First-principles data

Formula	System	Method	Remark	Result
a-SiO2 slab with 4.1 surface OH per nm²	reaction O-H* + MoO2Cl2 → O-MoO2Cl* + HCl at a full inhibitor layer of (diethylamino)trimethylsilane (bound by SiMe3(NEt2) + H* → SiC3H9* + C4H11N; 2.8 per nm²), less one molecule per cell,, 1.45 nm² supercell, gas pressure 10 Pa	transition-state theory on r²SCAN+rVV10	not checked against measurements; one patch of a glass that a learned potential made; the slab has a lower form; with estimated vibrations	log10 of the net rate per site in s⁻¹ at 250 °C, for this reaction in the absence of competing ones -2.1; log10 of the net rate per site in s⁻¹ at 400 °C, for this reaction in the absence of competing ones -1.7; log10 of the net rate per site in s⁻¹ at 550 °C, for this reaction in the absence of competing ones -1.4
β-Si3N4(0001) with 6.0 OH and 6.0 NH per nm², carrying the product of Mo(CO)6 → Mo(CO)5* + CO	reaction Mo(CO)5* + H2 → Mo(CO)5(H2) (which leaves the surface), 1.50 nm² supercell, gas pressure 10 Pa	transition-state theory on HSE06-D3(BJ)//r²SCAN+rVV10	not checked against measurements; the saddle may be that of another motion; the slab has a lower form	log10 of the net rate per site in s⁻¹ at 150 °C, for this reaction in the absence of competing ones -2.8; log10 of the net rate per site in s⁻¹ at 250 °C, for this reaction in the absence of competing ones -1.4; log10 of the net rate per site in s⁻¹ at 350 °C, for this reaction in the absence of competing ones -0.4; log10 of the net rate per site in s⁻¹ at 450 °C, for this reaction in the absence of competing ones 0.3
a-Al2O3 slab with 7.2 surface OH per nm²	reaction O-H* + MoF6 → O-MoF5* + HF at a full inhibitor layer of acetic acid (bound by AcOH + OH* → C2H3O2* + H2O; 5.4 per nm²), less one molecule per cell,, 1.11 nm² supercell, gas pressure 10 Pa	transition-state theory on rev-vdW-DF2//r²SCAN+rVV10	not checked against measurements; one patch of a glass that a learned potential made; the reference layer relaxed to a lower form; the slab has a lower form; with estimated vibrations	log10 of the net rate per site in s⁻¹ at 250 °C, for this reaction in the absence of competing ones -15.1; log10 of the net rate per site in s⁻¹ at 400 °C, for this reaction in the absence of competing ones -12.0; log10 of the net rate per site in s⁻¹ at 550 °C, for this reaction in the absence of competing ones -10.0
clean Cu(111)	reaction C3H7Cl2Si* → C3H7* + Cl2Si* at a full inhibitor layer of trichloro(propyl)silane (bound by Si(nPr)Cl3 → SiC3H7Cl2* + Cl*; 2.0 per nm²), 1.48 nm² periodic slab model	transition-state theory on rev-vdW-DF2//r²SCAN+rVV10	r2SCAN+rVV10 missed its lab check on layers' densities and losses; an unconfirmed saddle; the product can fall back, so it assumes a further step that takes 1 s; the products may lie far above their lowest places; with estimated vibrations	log10 of the net rate per site in s⁻¹ at 150 °C, for this reaction in the absence of competing ones -17.5; log10 of the net rate per site in s⁻¹ at 250 °C, for this reaction in the absence of competing ones -14.1; log10 of the net rate per site in s⁻¹ at 350 °C, for this reaction in the absence of competing ones -11.9; log10 of the net rate per site in s⁻¹ at 450 °C, for this reaction in the absence of competing ones -10.2